Calculated properties

[MACE-MPA-0+D3(BJ) (machine-learned potential)] Sn3S2Se4 (P3m1) (remark: without LO-TO splitting): highest zone-center phonon = 305 cm⁻¹
[r2SCAN meta-GGA] La2Cu2Au3 (C2/m): shortest distance from Cu to its first shell of neighbours = 2.720 Å, longest distance from Cu to its first shell of neighbours = 3.484 Å
[EV93] Fe6GaGe (P-6m2): reflectance at 589 nm = 59.39 %, refractive index at 589 nm = 3.022, extinction coefficient at 589 nm = 3.686, refractive index at 193 nm = 1.834, extinction coefficient at 193 nm = 2.282
[EAM (force field)] Ta6W (C2/m), +1.5% biaxial strain in the (010) plane: energy relative to the unstrained cell = 6.292 meV/atom, mean in-plane stress, positive in tension = 3.819 GPa
[DFT (PBEsol)] rhombohedral ordered Sn0.2Ge0.8 (R-3m): volume = 25.1 Å³ per atom
[PET-OMAD-S (machine-learned potential)] cubic Lu2Ni2O7 (Fd-3m): shear modulus (Hill average) = 102.6 GPa, Young's modulus (Hill average) = 272.2 GPa, elastic constant C11 = 403.6 GPa, elastic constant C12 = 191.4 GPa, elastic constant C44 = 100.3 GPa, Poisson's ratio (Hill average) = 0.327
[DFT (PBEsol)] tetragonal Y2Ni3InGe4 (P-4m2): formation energy = -0.64 eV per atom
[DSH] K2NiF4-type Ca2SiO4, under 8 GPa pressure: computed smallest direct gap = 8.622 eV
[SCAN] tetragonal YSi3 (I4/mmm) (remark: doubtful: it includes the strain energy of another functional's geometry): formation energy = -0.32 eV per atom
[DFT (PBEsol)] trigonal AuNiIn2 (P3m1): formation energy = 0.09 eV per atom
[B1WC] monoclinic ordered Cd0.5Zn0.5Se0.75Te0.25 (C2), (001) plane strained biaxially by +1%: computed band gap = 1.50 eV
[HSE06+BSE] monoclinic BaSrZr3O8 (Cm): binding energy of the lowest direct exciton = 1.002 eV, energy of the lowest bright exciton = 4.790 eV, refractive index at 589 nm with excitons = 2.045